Simulation summary

When PuCoSrO₅ [C2/c] is calculated with r²SCAN+U, the on-site magnetic moment m_Co is 2.42 μ_B and the on-site magnetic moment m_Pu is 2.13 μ_B.

We ran r²SCAN+rVV10 on RaNa₂P₂ [I4/mmm] and found that its VB1–VB2 splitting is 0.57 eV.